DFT results

- interstitial O in amorphous Ga-Zn oxide (Ga:Zn = 5:1), at a site where it rests at charge 0 as a peroxide ion, with O bonded to Ga at 1.92 Å, Ga at 2.02 Å, and O bonded to Zn at 1.99 Å, Ga at 2.05 Å: HISS (remark: a learned potential made the glass; not checked against measurements, and a related check on crystals missed; a single hole may be bound too weakly; one site in one model) effective correlation energy U -0.09 eV
- interstitial O near the interfaces of HfO₂ on an interfacial SiO₂ layer on Si(110), 7.1 Å into the Si from interface 1, the upper (110) face of Si against SiO2, bonded to 2 Si at charge 0: TASK (remark: one site in one model; shallow levels aren't counted) stable charge across the gap of Si 0.00 e
- bare Mo(110), band of the bend of SiH bonded to three Mo (the higher in wavenumber of 2 such; one mode per cell) at the reacting site after the step SiH4 → SiH3* + H*, 1.1 nm² cell: rev-vdW-DF2 (remark: not checked against measurements; the product may have lower forms) infrared intensity (per cell, field normal to the surface) 0.0 km/mol
- clean Ge0.875Sn0.125(001)-2×1, strained to the lattice of Ge (−1.9%), reaction SiH3CH3(g) → SiH2CH3* + H* (dissociative adsorption) at the two atoms of one dimer (bare Ge and bare Ge), 2.56 nm² cell: r²SCAN+rVV10 (remark: one random arrangement of the alloy) Si-Ge distance at the transition state (a bond that the reaction forms) 2.76 Å, H-Ge distance at the transition state (a bond that the reaction forms) 1.65 Å, Si-H distance at the transition state (a bond that the reaction breaks) 1.80 Å, lower bound on the transition state's imaginary frequency 303 cm-1
- monoclinic (P21/c) ZrO2, clamped to the polar phase's (011) plane at 0% biaxial strain, in its own lowest orientation: DFT (r2SCAN) (remark: not checked against measurements) energy relative to the polar Pca21 film 49.4 meV per formula unit
- breaking of the silicon-silicon bond in Si(SiH₃)(OH)₂-SiH₃ (a molecular model of silicon) by the HF₂⁻ ion in water, 6 extra explicit H2O, [etchant] = 1 M, associative pathway: ωB97M-V/SMD//B3LYP-D4 (remark: this method missed its lab check) Gibbs energy barrier at 25 °C (largest rise from the reactants or any minimum reached first) 57.1 kJ/mol, log10 of the Eyring rate per bond in s⁻¹ (25 °C, 1 mol/L of etchant) 2.8, log10 of the second-order Eyring rate constant per bond in L mol⁻¹ s⁻¹ (25 °C, dilute limit) 2.8
- ZB GaAs, Be-S pair (Be_Ga–S_As), charge 0, C3v symmetry, local vibrational mode: the 2nd highest of 2: PBEsol at r²SCAN's lattice harmonic wavenumber (64-site cell, one k-point) 392 cm-1
- MgO (Fm3̄m, No. 225), B-Na pair (B_Mg–Na_Mg), q = -1, S = 1/2, approximate Cs symmetry: hybrid DFT (HSE06) net spin on all the B atoms 0.65 electrons, net spin on all the Mg atoms 0.06 electrons, net spin on all the Na atoms 0.01 electrons, net spin on all the O atoms 0.29 electrons
- a 2-atom Mg cluster on Ru(0001), lowest form found, unreacted with the surface: r²SCAN+rVV10 (remark: this method missed its lab check; the program warned about an electronic state) binding energy per atom against isolated adatoms (positive if bound) -0.06 eV, energy to detach one atom as an isolated adatom -0.11 eV
- a-InGaZnO₄ cooled at a rate of 270 × 10¹² K/s, Ga atom (neighbours O at 1.83, 1.85, 1.85 and 1.87 Å; nearest metal Ga at 3.02 Å; 2.35 Å from the defect) at interstitial H (charge +1; as a hydroxyl; nearest metals Ga at 2.4 Å, Zn at 2.5 Å, Ga at 3.2 Å, Ga at 3.3 Å and In at 3.4 Å): DFT (r2SCAN) (remark: such values missed their lab check; a learned potential made the glass) quadrupole coupling C_Q of ⁷¹Ga -13.0 MHz, field-gradient asymmetry η 0.78
- Nb2N (P-31m), C migration by the interstitial mechanism, at rest C takes a site of N and pushes that atom out, in the fastest direction, within the (001) plane: PBEsol + harmonic transition-state theory on rescaled r²SCAN geometries and vibrations (remark: not checked against measurements; the lowest interstitial has a host atom off its site, which may take a high barrier to reach; in the undisturbed crystal it would dissolve less, bind to vacancies more strongly and perhaps move faster; reaching this path from the most stable site may cost more) log10 of the diffusivity in m²/s (100 °C) -49.6, log10 of the diffusivity in m²/s (400 °C) -30.5, log10 of the diffusivity in m²/s (800 °C) -21.7, activation energy of diffusion (Arrhenius slope at 400 °C) 3.16 eV, log10 of the diffusion prefactor D0 in m²/s (400 °C) -6.8
- first intermediate in the aqueous cleavage of the B-O bond of B(OH)2-OSi(OH)3 (a cluster model of borosilicate glass) by H3PO4, 4 further explicit waters, etchant at 1 mol/L, associative path; at this point: adduct: B3LYP-D4/C-PCM B-O distance (bond to the leaving group) 1.449 Å
- 4H-SiC, Cl-F pair (Cl_C–Fᵢ), 4H polytype, charge -1, spin 1/2, on the hexagonal site of C, about C1 symmetry, nucleus: Si with 4 C at 1.85 to 1.88 Å, 2.65 Å from the atom with the most spin: PBEsol on HSE06 geometries net spin on the atom (in its Voronoi cell) 0.040 electrons
- hydrolytic Ti–N bond scission by H2O in aqueous solution (oxidised titanium nitride surface modelled as a TiF₃-NH₂ cluster), hydrolysis in pure water, 3 additional explicit water molecules: ωB97M-V/SMD//B3LYP-D4 (remark: this method missed its lab check; the metal has fewer neighbors than in many solids, so may react far more easily than its film; the metal may hold too few waters; ωB97M-V's barriers on metals are below measured ones) gas-phase electronic part of the Gibbs energy barrier at 25 °C 78.5 kJ/mol, continuum solvation part of the Gibbs energy barrier at 25 °C -27.9 kJ/mol, zero-point part of the Gibbs energy barrier at 25 °C -2.5 kJ/mol, thermal enthalpy part of the Gibbs energy barrier at 25 °C -2.1 kJ/mol, entropic (-TΔS) part of the Gibbs energy barrier at 25 °C 4.3 kJ/mol
- amorphous ZrO2 on amorphous Al2O3, O vacancy (charge +2; 4.1 Å into the amorphous ZrO2 from the interface; nearest its centre are O at 1.6 Å, O at 1.7 Å and Zr at 2.2 Å) in a stack: PBEsol on HSE06 geometries (remark: atoms' shifts narrowly missed their lab check; one small model of the interface; includes a wider rearrangement of the stack) initial-state O 1s binding-energy shift caused by the defect (one atom 2.8 Å from the defect's centre) 0.19 eV, initial-state O 1s binding-energy shift caused by the defect (one atom 2.9 Å from the defect's centre) 0.15 eV, initial-state O 1s binding-energy shift caused by the defect (one atom 3.2 Å from the defect's centre) 0.16 eV, initial-state O 1s binding-energy shift caused by the defect (one atom 3.4 Å from the defect's centre, the lower in value of 2 sorts there) 0.04 eV, initial-state O 1s binding-energy shift caused by the defect (one atom 3.4 Å from the defect's centre, the higher in value of 2 sorts there) 0.26 eV, initial-state Zr 3d binding-energy shift caused by the defect (one atom 3.6 Å from the defect's centre, the lower in value of 2 sorts there) 0.10 eV
- ZrN(100) surface carrying 28.6 adsorbed oxygen atoms per nm², with no adsorbates beforehand, reaction H2O(g) → O(surface) + H2(g), in-plane supercell area: 0.84 nm2: RPBE//r²SCAN+rVV10 (remark: not checked against measurements; a rebuilt layer, which a real surface needn't reach; its electronic state is in doubt; the slab may be too thin) mean reaction energy (from zero up to this coverage) -0.47 eV